DFT results

HfTi2Mo [F-43m], (310) surface by PBEsol → surface energy 2.02 J/m2
Ca2BiMnTe4 [Imma, no. 74], (010) face by r2SCAN → surface energy 0.30 J/m2
(SF3)(BF4) [I-4], (112) surface by r2SCAN+rVV10 (remark: perhaps lowered by a distortion) → surface energy 0.11 J/m2
ZnTe2 [Pa-3, no. 205], (110) face by r2SCAN+rVV10 (remark: perhaps lowered by a distortion) → surface energy 0.42 J/m2
Ga2Nb4O13 [C2/m, no. 12], (001) face by r2SCAN → surface energy 0.75 J/m2
Mg2HgCdS4 [Pmm2, no. 25], (010) face by r2SCAN → surface energy 0.56 J/m2
AgMg2InSe4 [Cm, no. 8], (11-2) face by r2SCAN+rVV10 → surface energy 0.57 J/m2
BaCa2WO6 [R3], (11-26) surface by r2SCAN+U → surface energy 1.09 J/m2
LiZnGa [P6_3/mmc, no. 194], (10-13) face by r2SCAN → surface energy 0.71 J/m2
Re2PS4I2 [P-1, no. 2], (001) face by r2SCAN+rVV10 → surface energy 0.18 J/m2
Nd2O2(SO4) [C2/c, no. 15], (20-1) face by r2SCAN+rVV10 → surface energy 0.96 J/m2
FeAsP [Pmn2_1, no. 31], (011) face, no spin by r2SCAN (remark: may be polar) → surface energy 1.83 J/m2
ruthenium disulphide [Pbca, no. 61], (102) face by r2SCAN → surface energy 1.42 J/m2
Bi3V3O11 [R-3], (10-11) surface by r2SCAN (remark: may be polar) → surface energy 0.55 J/m2
In2GaN3 [Cmc2_1, no. 36], (100) face by r2SCAN+rVV10 → surface energy 1.84 J/m2
AgScSe2 [I4_1/amd, no. 141], (101) face by r2SCAN → surface energy 0.31 J/m2
Lu2Cu3Zn8Al6 [R-3m], (11-20) surface by r2SCAN → surface energy 1.22 J/m2
PbLa10S16 [P-4], (110) surface, another cut by r2SCAN → surface energy 0.65 J/m2
RbSnBi [I-42d, no. 122], (100) face by r2SCAN → surface energy 0.19 J/m2
Ba3Bi4O12 [Im-3m, no. 229], (211) face by r2SCAN → surface energy 0.84 J/m2
Pd5Ag3Au4 [P-4m2], (112) surface by r2SCAN → surface energy 1.31 J/m2
ZrTi3 [Pmmn], (011) surface by r2SCAN → surface energy 2.07 J/m2
Ga3GeAs3 [R3, no. 146], (11-20) face by r2SCAN → surface energy 0.83 J/m2
Bi2O5 [C2/c], (31-1) surface by r2SCAN+rVV10 → surface energy 0.61 J/m2